When the recoil ejection of ZnCl from the surface of reconstructed OH-terminated amorphous InGaZnO<sub>4</sub> surface with 5.2 HCl/nm² added (ZnCl kicked collectively along the outward normal, 1 Zn–O + 2 Zn–Cl bonds to the surface, Zn depth 1.47 Å below the top atom, cell area 1.16 nm², 0 K) is calculated with r2SCAN molecular dynamics (remark: not checked against measurements; a learned potential made the glass), the outward kinetic energy left to the ZnCl2 once it has escaped (estimated after a recoil of 4.243 eV) is 0.09 eV, the outward kinetic energy left to the ZnCl2 once it has escaped (estimated after a recoil of 5.36 eV) is 1.02 eV and the outward kinetic energy left to the ZnCl2 once it has escaped (estimated after a recoil of 8.872 eV) is 3.71 eV.